Computed values

1. SrRh<sub>2</sub>B<sub>2</sub>N (space group I4/mmm, No. 139): HSE06 bulk modulus 189 GPa
2. W3VC4 (space group Pmm2): PBEsol bulk modulus 376 GPa
3. KRb2Ag3Sb2 (space group R-3m, rhombohedral): PET-MAD-S 1.6 (machine-learned potential) bulk modulus 18 GPa
4. MgB2SiO6 (space group R-3): MACE-MPA-0 (machine-learned potential) bulk modulus 168 GPa
5. Sr<sub>2</sub>LaNbO<sub>6</sub> (space group C2/m, No. 12): PBEsol bulk modulus 132 GPa
6. PtGaGe (space group F-43m, No. 216): PET-OMAD-S (machine-learned potential) bulk modulus 118 GPa
7. Ga5NP4 (space group Imm2): PBEsol bulk modulus 95 GPa
8. NbRhAl<sub>2</sub> (space group P4/mmm, No. 123): PBEsol bulk modulus 177 GPa
9. Mg4GeSe3S2 (space group Cm): PET-OMAD-S (machine-learned potential) bulk modulus 67 GPa
10. Cr<sub>2</sub>Ni<sub>5</sub>Pt (space group I4/mmm, No. 139): MACE-MPA-0 (machine-learned potential) bulk modulus 192 GPa
11. Na<sub>2</sub>Li<sub>4</sub>AcScP<sub>4</sub> (space group C2/m, No. 12): HSEsol bulk modulus 53 GPa
12. TiRh<sub>4</sub>Zn<sub>2</sub>Mg (space group P4/mmm, No. 123): PET-OMat-S (machine-learned potential) bulk modulus 160 GPa